crystal  system  method  remark  core-level C 1s binding-energy shift (relative to C bonded to 3 H and N in gaseous Zr(NMe2)4, a mean over 8 such atoms) [eV]  initial-state part of the C 1s shift (relative to C bonded to 3 H and N in gaseous Zr(NMe2)4, a mean over 8 such atoms) [eV]  final-state (screening) part of the C 1s shift (relative to C bonded to 3 H and N in gaseous Zr(NMe2)4, a mean over 8 such atoms) [eV]
α-cristobalite SiO2(101) slab with single (Q3) silanols at a coverage of 4.9 nm⁻²  C atom (in C6H18N3O3Zr; bonded to 2 H, N and O) of the adsorbed product of the step O-Zr(NMe2)3* + O3 → O-Zr(NMe2)2(NMeCH2-OOOH)* (earlier: Zr(NMe2)4 binds at O-H and loses NMe2 as HNMe2), at a coverage of 0.61/nm²  r2SCAN ΔSCF on r2SCAN+rVV10 geometries  not checked against measurements; the product may have lower forms  1.73  2.47  -0.74